Computed values

OH-terminated α-Al2O3(0001) with 15.3 bridging OH nm⁻², band of the bend of OH bonded to two Al and Hf (the higher in wavenumber of 2 such; one mode per cell) at the reacting site after the step O-H* + O-Hf(OH)3* → (O)2Hf(OH)2* + H2O (earlier: HfCl4 binds at O-H and loses Cl as HCl, then H2O replaces the grafted group's Cl with OH, releasing HCl (three times)), A_cell = 1.4 nm² by rev-vdW-DF2 (remark: such values missed their lab check in r2SCAN+rVV10; the product may have lower forms) → vibrational frequency in the harmonic approximation 1042 cm^-1
slab model of the monoclinic ZrO2 (001) surface (P21/c, free-standing, 6 cation layers), 2×1 in-plane supercell, bare slab, 1 Be replacing Zr plus 1 O vacancy in a 54 Å² cell, dopants in the topmost cation layer by one-shot HSE06 on r2SCAN+rVV10 orbitals and geometries (remark: the same calculation in r2SCAN+rVV10 missed its lab check; the doped film is only metastable with the dopants in the middle) → Be segregation energy from the middle of the slab, negative values favourable -1.785 eV per Be